Simulation summary

When orthorhombic chromium phosphide (Cr8P5) (space group #38) is calculated with r2SCAN, the mean Bader charge (Cr) is 0.84 e and the mean Bader charge (P) is -1.34 e.
We ran r2SCAN on Mg2Ni3Sn3 (space group P63/mcm) and found that its mean Bader charge (Mg) is 1.58 e, its mean Bader charge (Ni) is -0.98 e and its mean Bader charge (Sn) is -0.07 e.
We ran r2SCAN on Y4Pt2Ag (space group R-3m) and found that its mean Bader charge (Y) is 1.61 e, its mean Bader charge (Pt) is -2.63 e and its mean Bader charge (Ag) is -1.19 e.
We ran r2SCAN on Ni8Zn (space group I4/mmm) and found that its mean Bader charge (Ni) is -0.04 e and its mean Bader charge (Zn) is 0.32 e.
When tetragonal TaNiRhCu intermetallic (space group #119) is calculated with r2SCAN, the mean Bader charge (Ta) is 1.42 e, the mean Bader charge (Ni) is -0.35 e, the mean Bader charge (Rh) is -0.88 e and the mean Bader charge (Cu) is -0.18 e.
We ran r2SCAN on tetragonal EuZn11 intermetallic (space group #141) and found that its mean Bader charge (Eu) is 1.30 e and its mean Bader charge (Zn) is -0.12 e.
We ran r²SCAN+U on triclinic O24 P6 V3 W1 (space group #1) and found that its mean Bader charge (V) is 2.38 e, its mean Bader charge (W) is 3.35 e, its mean Bader charge (P) is 3.91 e and its mean Bader charge (O) is -1.41 e.
When monoclinic potassium manganese chromium oxide (K2Mn2CrO6) (space group #5) is calculated with r²SCAN+U, the mean Bader charge (K) is 0.85 e, the mean Bader charge (Mn) is 1.88 e, the mean Bader charge (Cr) is 1.84 e and the mean Bader charge (O) is -1.22 e.